First-principles data

crystal, space group, method, result
C9H12N4O2S, C2/m, r2SCAN+rVV10, 2p-projected electron count per C site in the occupied bands 2.5; C 2p-band center vs. VBM (occupied states) -5.56 eV; 1s-projected electron count per H site in the occupied bands 0.6; H 1s-band center vs. VBM (occupied states) -5.75 eV; 2p-projected electron count per O site in the occupied bands 4.4; O 2p-band center vs. VBM (occupied states) -4.23 eV
RbAg2TaCl8, P-1, r2SCAN+rVV10, 4p-projected electron count per Rb site in the occupied bands 6.0; Rb 4p-band center vs. VBM (occupied states) -10.06 eV; 4d-projected electron count per Ag site in the occupied bands 9.9; Ag 4d-band center vs. VBM (occupied states) -2.17 eV; 5d-projected electron count per Ta site in the occupied bands 3.3; 3p-projected electron count per Cl site in the occupied bands 5.4